First-principles data

We ran DFT-r2SCAN on CaMgSe₂ in R-3m and found that its calculated band gap is 2.90 eV.
When LiGeBO₃ in P-3 is calculated with DFT-HSE06, the calculated band gap is 4.23 eV.
When In₃SbAs₂ in Imm2 is calculated with DFT-HSE06, the calculated band gap is 0.13 eV.
When HgCdO₂ in C2/m is calculated with r2SCANh, the calculated band gap is 1.78 eV.
We ran DFT-HSE06 on BaMg₂Si₂O₇ in C2/c and found that its calculated band gap is 6.36 eV.
When cesium lead trichloride in I4/mcm is calculated with DFT-HSE06, the calculated band gap is 2.93 eV.
When LuNiGaGe in Cmcm (no spin) is calculated with DFT-r2SCAN, the calculated band gap is 0.00 eV.
When Au₃PSe in R3m is calculated with DFT-HSE06, the calculated band gap is 0.00 eV.